Calculated properties

* monoclinic BaPd2Bi2 (#11), structure optimized with r2SCAN, axes chosen so that c > a > b: PBEsol + Boltzmann transport with a constant mean free path (remark: not checked against measurements; without dispersion, so weakly bound layers or chains may lie too far apart) transverse orbital magnetoresistance Δρ/ρ (averaged over three axes, with field times mean free path at 100 T nm) 3.2 %, transverse orbital magnetoresistance Δρ/ρ (averaged over three axes, with field times mean free path at 1000 T nm) 61 %, longitudinal orbital magnetoresistance Δρ/ρ (averaged over three axes, with field times mean free path at 100 T nm) 1.7 %, longitudinal orbital magnetoresistance Δρ/ρ (averaged over three axes, with field times mean free path at 1000 T nm) 21 %